DFT-PBEsol gives sinoite (disilicon dinitride oxide) (under biaxial strain of -2.4% in the (001) plane) an energy difference ΔE with respect to the unstrained lattice of 13.40 meV per atom and an average in-plane stress (σxx + σyy)/2 (tensile > 0) of -6.952 GPa.
PET-OMat-S+D3(BJ) (machine-learned potential) predicts that a sheet of Hf3S5Te (+1.5% biaxial strain in its plane) has an energy difference ΔE with respect to the unstrained lattice of 4.616 meV per atom and an avg. in-plane σ2D (tension > 0) of 1.254 N/m.
DFT-PBE predicts that Sc₃Al₂N₅ [R-3m] (-4.5% biaxial strain in (0001), no Poisson relaxation) has an energy difference ΔE with respect to the unstrained lattice of 79.39 meV per atom and an average in-plane stress (σxx + σyy)/2 (tensile > 0) of -30.30 GPa.
DFT-PBEsol gives Sn₃Ge₃Si₆N₁₆ [P1] (under biaxial strain of -2.25% in the (010) plane) an energy difference ΔE with respect to the unstrained lattice of 14.65 meV per atom and an average in-plane stress (σxx + σyy)/2 (tensile > 0) of -8.129 GPa.
DFT-PBEsol predicts that a sheet of BiTeCl (+1.6% uniaxial strain along a shortest lattice vector) has an energy difference ΔE with respect to the unstrained lattice of 0.863 meV per atom and a uniaxial membrane stress (negative in compression) of 0.448 N/m.
SevenNet-0 (machine-learned potential) predicts that sodium indate (NaInO₂) [R-3m] (+2.4% biaxial strain in (0001), no Poisson relaxation) has an energy difference ΔE with respect to the unstrained lattice of 12.56 meV per atom and an average in-plane stress (σxx + σyy)/2 (tensile > 0) of 6.136 GPa.
PET-OMat-S (machine-learned potential) gives β-silicon nitride [P6₃/m] (+2.4% [1-100] uniaxial strain, lateral dimensions fixed) an energy difference ΔE with respect to the unstrained lattice of 7.384 meV per atom and a uniaxial stress (tension positive) of 9.270 GPa.
DFT-PBE predicts that Ag₂AlInTe₄ [I-4] (+1.6% biaxial strain in (001), no Poisson relaxation) has an energy difference ΔE with respect to the unstrained lattice of 4.072 meV per atom and an average in-plane stress (σxx + σyy)/2 (tensile > 0) of 1.271 GPa.
DFT-PBEsol gives In₃GaN₄ [Pm] (+2% biaxial strain in (001), no Poisson relaxation) an energy difference ΔE with respect to the unstrained lattice of 10.87 meV per atom and an average in-plane stress (σxx + σyy)/2 (tensile > 0) of 6.013 GPa.
PBE+D3 predicts that AgLiCl₂ [R-3m] (-0.5% strain applied along the [0001] axis) has an energy difference ΔE with respect to the unstrained lattice of 0.054 meV per atom and a uniaxial stress (tension positive) of -0.185 GPa.
DFT (r2SCAN) gives a two-dimensional (2D) nanosheet of GeSb₂STe₃ (-1.5% in-plane uniaxial strain perpendicular to the shortest lattice vector) an energy difference ΔE with respect to the unstrained lattice of 1.040 meV per atom and a uniaxial membrane stress (negative in compression) of -1.111 N/m.
MACE-MPA-0+D3(BJ) (machine-learned potential) predicts that HfPtS₂Se₂ [P3m1] (+1% strain applied along the [1-100] axis) has an energy difference ΔE with respect to the unstrained lattice of 0.734 meV per atom and a uniaxial stress (tension positive) of 1.095 GPa.
SevenNet-l3i5+D3(BJ) (machine-learned potential) gives Sc4AlN5 [I4/mmm] (-1% uniaxial strain along [100]) an energy difference ΔE with respect to the unstrained lattice of 1.247 meV per atom and a uniaxial stress (tension positive) of -3.761 GPa.
GFN1-xTB (tight binding) gives GaAl₂PAs₂ [P3m1] (under biaxial strain of -1% in the (0001) plane) an energy difference ΔE with respect to the unstrained lattice of 1.914 meV per atom and an average in-plane stress (σxx + σyy)/2 (tensile > 0) of -1.425 GPa.
rigid-ion Morse (force field) gives SnSi₂O₆ [C2] (under biaxial strain of -0.8% in the (001) plane) (remark: doubtful: it relaxed to a cell whose proportions differ from the given one's by over 8%) an energy difference ΔE with respect to the unstrained lattice of 0.374 meV per atom and an average in-plane stress (σxx + σyy)/2 (tensile > 0) of -0.484 GPa.
DFT-PBEsol predicts that Ba₄P₂FCl [C2/m] (under biaxial strain of +1% in the (010) plane) has an energy difference ΔE with respect to the unstrained lattice of 0.900 meV per atom and an average in-plane stress (σxx + σyy)/2 (tensile > 0) of 0.503 GPa.
MEAM (force field) predicts that AlN [F-43m] (+2% uniaxial strain along [001], other dimensions held) has an energy difference ΔE with respect to the unstrained lattice of 3.658 meV per atom and a uniaxial stress (tension positive) of 5.566 GPa.
MACE-MPA-0 (machine-learned potential) gives gadolinium oxyselenide (Gd₂O₂Se) [P-3m1] (-3.6% [0001] uniaxial strain, lateral dimensions fixed) an energy difference ΔE with respect to the unstrained lattice of 14.26 meV per atom and a uniaxial stress (tension positive) of -7.148 GPa.
DFT-PBEsol predicts that PtHgO₂ [P2₁/c] (+1% strain applied along the [010] axis) has an energy difference ΔE with respect to the unstrained lattice of 0.137 meV per atom and a uniaxial stress (tension positive) of 0.364 GPa.
PET-OMat-S (machine-learned potential) predicts that Mg₂PdAg [P4/mmm] (under biaxial strain of +1.2% in the (110) plane) has an energy difference ΔE with respect to the unstrained lattice of 1.919 meV per atom and an average in-plane stress (σxx + σyy)/2 (tensile > 0) of 1.437 GPa.
MACE-MPA-0 (machine-learned potential) predicts that CoFe [Imma] (+0.8% biaxial strain in the (001) plane) has an energy difference ΔE with respect to the unstrained lattice of 1.810 meV per atom and an average in-plane stress (σxx + σyy)/2 (tensile > 0) of 3.055 GPa.
DFT-PBEsol predicts that a sheet of Ge2SbScSe5 (+2% biaxial strain in its plane) has an energy difference ΔE with respect to the unstrained lattice of 5.857 meV per atom and an avg. in-plane σ2D (tension > 0) of 3.217 N/m.
MACE-MPA-0 (machine-learned potential) predicts that Li2H6SeSO10 [P1] (+0.8% biaxial strain in the (010) plane) has an energy difference ΔE with respect to the unstrained lattice of 0.210 meV per atom and an average in-plane stress (σxx + σyy)/2 (tensile > 0) of 0.373 GPa.
WC predicts that ScMg₂Se₃F [P-6m2] (under biaxial strain of -3% in the (0001) plane) has an energy difference ΔE with respect to the unstrained lattice of 20.28 meV per atom and an average in-plane stress (σxx + σyy)/2 (tensile > 0) of -6.191 GPa.